Simulation summary

compound  case  functional  remark  result
hydrogen-terminated silicon (110) with one Si-H bond per top-layer atom  etch step (*Si)Si(OH)3 + H2O(g) + H2O(g) → *SiH + H2O(g) + Si(OH)4(g) (H2O breaking the last Si-Si back bond, with a second H2O as the proton's relay; once the site has reacted with 2 H2O), in-plane cell area of 1.25 nm²  HSE06-D3(BJ)//r2SCAN+rVV10 with a ωB97M-V cluster correction  not checked against measurements  co-adsorption energy of both molecules before reaction (negative if bound) -0.95 eV
a-SiO2 (1.4 free OH nm⁻²)  etch step (*O)SiF3 + HF(g) + NH3(g) → *OH + NH3(g) + SiF4(g) (HF breaking the last Si-O back bond, with NH3 as the proton's relay; once the site has reacted with 2 HF), initial d(Si-F) = 1.56, 1.57, 1.58 Å and d(Si-O) = 1.59 Å at the reacting Si, 1.59 Å bond broken, cell area 1.45 nm²  HSE06-D3(BJ)//r2SCAN+rVV10 with a ωB97M-V cluster correction  not checked against measurements; one patch of a glass that a learned potential made; one site of one small amorphous model; the surface is metastable, as it has a lower form  co-adsorption energy of both molecules before reaction (negative if bound) -1.07 eV; reaction energy (from the separated reactants to the separated products) 0.01 eV; reaction energy (from the separated reactants to the adsorbed products, before desorption) -1.07 eV; desorption energy of both gaseous products 1.07 eV
amorphous Si3N4 substrate covered with NH2 at 4.3 per nm² and NH at 4.3 per nm²  etch step (*N)3Si(NH2) + HF(g) + HF(g) → (*N)3SiF + HF(g) + NH3(g) (HF replacing NH2, with a second HF as the proton's relay), initial coordination shell of the reacting Si: 4 N at 1.72, 1.75, 1.77 and 1.77 Å, scissile bond 1.72 Å, supercell area 1.16 nm²  rev-vdW-DF2//r2SCAN+rVV10  not checked against measurements; a proton is already shared or passed in the adsorbed state; one patch of a glass that a learned potential made; one site of one small amorphous model; the surface is metastable, as it has a lower form  co-adsorption energy of both molecules before reaction (negative if bound) -1.84 eV
Br-Ge(100) surface (2×1, 1 Br on each dimer atom)  etch step (*Ge)2(*GeBr)GeBr + H2O(g) + H2O(g) → (*Ge)2(*GeBr)Ge(OH) + HBr(g) + H2O(g) (H2O replacing Br, with a second H2O as the proton's relay), in-plane cell area of 1.28 nm²  HSE06-D3(BJ)//r2SCAN+rVV10 with a CCSD(T) cluster correction  not checked against measurements  co-adsorption energy of both molecules before reaction (negative if bound) -0.83 eV; reaction energy (from the separated reactants to the separated products) 0.78 eV; reaction energy (from the separated reactants to the adsorbed products, before desorption) 0.22 eV; desorption energy of both gaseous products 0.56 eV
GaAs(110) with Ga–OH and As–H termination, one ligand per top-layer atom  etch step *Ga + *AsH + HF(g) + H2O(g) → *Ga-F + *AsH-H + H2O(g) (HF splitting its H-F bond over Ga and AsH, with H2O as the proton's relay), cell area 1.35 nm²  ωB97M-V//r2SCAN+rVV10  not checked against measurements; the surface is metastable, as it has a lower form  co-adsorption energy of both molecules before reaction (negative if bound) -1.23 eV; reaction energy (from the separated reactants to the separated products) -0.14 eV